strontium cadmium zirconium sulfide Sr2CdZrS5 (#36) by DFT (r2SCAN) → m*_DOS (electrons) 1.3 m₀, effective density of states in the conduction band at 300 K 3.9e+19 cm^-3, gap to the next-higher conduction band 0.11 eV, hole mass 1.0 m₀, valence band DOS mass 1.1 m₀, effective DOS N_v (T = 300 K) 3e+19 cm^-3